First-principles data

| Compound | System | Functional | Remark | ⁷¹Ga QCC (C_Q) [MHz] | EFG asymmetry parameter η |
|---|---|---|---|---|---|
| InGaZnO₄ (amorphous) | Ga atom (bonded to 5 O; 3.01 Å from the defect) at an O vacancy holding one H (charge -1; as H on metal; the missing O was bonded to 1 In and 2 Ga; nearest metals Ga at 1.5 Å, Zn at 1.6 Å, Zn at 2.3 Å, Ga at 2.5 Å and Ga at 3.0 Å) | r2SCAN meta-GGA | such values missed their lab check; a learned potential made the glass; metals trap two of the electrons, and in HSE06 such forms are almost never as stable as charge +1 | 14.0 | 0.34 |